First-principles data

Q: What does scalar-relativistic ωB97M-V give for the hydrogen–bromine neutral-atom pair in isolation (head-on impact, CM-frame energies, lowest electronic state obtained) (remark: not checked against measurements)?
A: The distance of closest approach (at 1 eV) is 1.000 Å, the distance of closest approach (at 3 eV) is 0.950 Å, the distance of closest approach (at 10 eV) is 0.837 Å, the distance of closest approach (at 30 eV) is 0.679 Å, the distance of closest approach (at 100 eV) is 0.4686 Å and the distance of closest approach (at 300 eV) is 0.298 Å.

Q: What does HSE06 on r2SCAN geometries give for an O atom (bonded to 1 In and 2 Zn at 1.88 to 2.14 Å) in low-density a-InGaZnO₄ (ρ = 4.75 g/cm³) (defect-free, melt-quenched sample 1) (remark: such values missed their lab check; a learned potential made the glass; the sign means little, as η is near 1)?
A: The quadrupole coupling C_Q of ¹⁷O is -3.43 MHz.

Task: estimate the r2SCAN+rVV10 on rescaled rev-vdW-DF2 geometries result for substitutional Pt at the Ni site 0.5 Å below the Ni/Si-terminated NiSi(111) surface (axes chosen so that b < a < c) (remark: the same calculation in rev-vdW-DF2 missed its lab check on pure metals).
Answer: substitution energy (Pt taken from solid Pt, Ni returned to ferromagnetic solid Ni) -0.61 eV and segregation energy (from the like site 4.0 Å deep, negative if this site is favored) -0.36 eV

Task: estimate the ωB97X-D3(BJ) result for gaseous SiHFBr2⁺ (doublet, cation of: dibromofluorosilane).
Answer: Hirshfeld charge on the Si atom 0.55 e, Hirshfeld charge on the H atom 0.02 e, Hirshfeld charge on the F atom -0.12 e, Hirshfeld charge on each Br atom 0.28 e, Hirshfeld spin population on the Si atom 0.01 and Hirshfeld spin population on the H atom 0.00

Q: What does PBE0-D3(BJ) give for gaseous InCl2(OSiH3)?
A: The dipole moment is 0.24 D, the HOMO energy is -8.84 eV, the calculated HOMO-LUMO gap is 6.06 eV, the zero-point energy is 81.5 kJ/mol, the standard entropy at 298 K is 405 J/(mol K) and the harmonic wavenumber of the strongest infrared band is 971 cm-1.

Task: estimate the transition-state theory on rev-vdW-DF2//r2SCAN+rVV10 result for the reaction MoO2Cl2 → MoO2Cl* + Cl* at a full inhibitor layer of acetic acid (bound by AcOH → C2H3O2* + ½ H2; 7.6 per nm²) on bare Ru(0001) (1.57 nm² cell, gas at 10 Pa) (remark: not checked against measurements; the adsorbed precursor is ionized, so this holds only at about one per cell; the inhibitors move aside, over an unknown barrier; with estimated vibrations).
Answer: Arrhenius activation energy of the reaction from the adsorbed state (400 °C) 1.70 eV, log10 of the rate constant of the reaction from the adsorbed state in s⁻¹ (400 °C) -0.4 and log10 of the forward rate per site in s⁻¹, ignoring the reverse reaction (400 °C) -9.0

Q: What does r2SCAN + Boltzmann transport with a constant mean free path give for Pt₂Si₂Y (space group P4/nmm, #129) (r²SCAN geometry) (remark: this method missed its lab check)?
A: The ordinary weak-field Hall coefficient at 295 K (negative if electron-like) (field along a) is 0.811 ×10⁻¹⁰ m³/C, the ordinary weak-field Hall coefficient at 295 K (negative if electron-like) (field along c) is 1.30 ×10⁻¹⁰ m³/C and the ordinary weak-field Hall coefficient at 295 K (negative if electron-like) (averaged over directions) is 0.976 ×10⁻¹⁰ m³/C.

Q: What does r2SCAN+rVV10 give for wurtzite-type Al₀.₆₇Sc₀.₃₃N with calcium substituted on 4.17% and titanium on 4.17% of the cation sites (zero stress, one Al₂₈Sc₁₆Ti₂Ca₂N₄₈ special quasirandom structure (SQS))?
A: The mean Bader charge of Al is 2.49 e, the mean Bader charge of Sc is 1.88 e, the mean Bader charge of Ti is 2.03 e, the mean Bader charge of Ca is 1.42 e and the mean Bader charge of N is -2.22 e.

Task: estimate the transition-state theory on rev-vdW-DF2//r2SCAN+rVV10 result for the reaction SiCl4 → SiCl3* + Cl* (opening one of the surface's Si-Si bonds) on Cl-terminated Si(100)-(2×1), one Cl per surface dimer atom (1.18 nm² slab cell, gas phase at 10 Pa) (remark: this method missed its lab check on sticking probabilities).
Answer: Arrhenius activation energy of the reaction from the adsorbed state (250 °C) 3.53 eV, log10 of the rate constant of the reaction from the adsorbed state in s⁻¹ (250 °C) -21.9, log10 of the reverse rate constant in s⁻¹ (250 °C) -1.3 and log10 of the forward rate per site in s⁻¹, ignoring the reverse reaction (250 °C) -31.9

Q: What does r2SCAN + SOC + Boltzmann transport with a constant mean free path give for Ir (r²SCAN geometry) (remark: not checked against measurements)?
A: The transverse orbital magnetoresistance Δρ/ρ (averaged over three axes, with field times mean free path at 100 T nm) is 0.31 %, the transverse orbital magnetoresistance Δρ/ρ (averaged over three axes, with field times mean free path at 1000 T nm) is 13 %, the longitudinal orbital magnetoresistance Δρ/ρ (averaged over three axes, with field times mean free path at 100 T nm) is 0.10 % and the longitudinal orbital magnetoresistance Δρ/ρ (averaged over three axes, with field times mean free path at 1000 T nm) is 4.8 %.

Task: estimate the ωB97M-V//r2SCAN+rVV10 result for the reaction (O)2Zr(NMe2)2* + H2O → (O)2Zr(NMe2)(OH)* + HNMe2 (co-reactant's ligand exchange; following O-H* + Zr(NMe2)4 → O-Zr(NMe2)3* + HNMe2 and then O-H* + O-Zr(NMe2)3* → (O)2Zr(NMe2)2* + HNMe2; the grafted Zr is bonded to four O of the surface) on monoclinic ZrO₂(1̄11) ALD starting surface with 4.5 bridging hydroxyls (OH) per nm² (A = 1.33 nm² per surface cell) (remark: r2SCAN+rVV10 missed its lab check on barriers; a higher saddle may lie on the way; the saddle covers only a later part of the step).
Answer: activation barrier (from the start of the path) 0.30 eV, transition-state energy (relative to the separated reactants) -1.22 eV, reverse barrier (from an intermediate) 0.37 eV and overall barrier (largest rise from any state to a later one, desorption included) 1.69 eV

Task: estimate the HSE06 (partly with r2SCAN force constants) + T-matrix and Boltzmann transport result for the H_As defect in AlAs (charge state +2, off-center H, free-carrier scattering neglected, defect concentration 1×10²⁰ cm⁻³) (remark: the same calculation in r2SCAN missed its lab check on dopants that give free carriers).
Answer: lattice thermal conductivity at 300 K (with only the defect's mass change) 55.6 W/(m K)

Task: estimate the r2SCAN on HSE06 geometries result for the Ta_Hf defect in monoclinic HfO₂ (space group P2₁/c, #14) (charge -1, spin 1, about C1 symmetry, nucleus: Ta with 7 O at 2.10 to 2.26 Å, part of the defect and with the most spin) (remark: transition-metal guests' couplings missed their lab check; the orbital term is left out, and may be large; the isotropic part lacks core polarization; in a test radical the isotropic part was over 25% off the all-electron value).
Answer: axial ¹⁸¹Ta hyperfine coupling b (A∥ = a + 2b) 16.5 MHz

Q: What does a collision-limit estimate on CCSD(T)//PBE0-D3(BJ) give for the gas-phase reaction [GaMe2Br]2 → 2 GaMe2Br (remark: not checked against measurements)?
A: The log10 of an upper bound on the high-pressure rate constant in s⁻¹ (200 °C) is 7.7, the log10 of an upper bound on the high-pressure rate constant in s⁻¹ (300 °C) is 9.6 and the log10 of an upper bound on the high-pressure rate constant in s⁻¹ (400 °C) is 11.0.

Q: What does r2SCAN + T-matrix and Boltzmann transport give for the W_B defect in zinc blende BP (space group F4̄3m, #216) (q = -1, no scattering by free electrons or holes) (remark: this method missed its lab check on dopants that give free carriers)?
A: The lattice thermal conductivity at 300 K (1e17 defects/cm³) is 464 W/(m K), the lattice thermal conductivity at 300 K (1e18 defects/cm³) is 420 W/(m K), the lattice thermal conductivity at 300 K (1e19 defects/cm³) is 287 W/(m K) and the lattice thermal conductivity at 300 K (1e20 defects/cm³) is 110 W/(m K).

Task: estimate the ωB97M-V//ωB97X-D3(BJ) result for the gas-phase dissociative ionization e⁻ + SeO2(OH)2 → SeO(OH)2⁺ + O + 2 e⁻ (remark: not checked against measurements; unsure, as CCSD(T) disagrees).
Answer: thermochemical threshold energy at 0 K 12.87 eV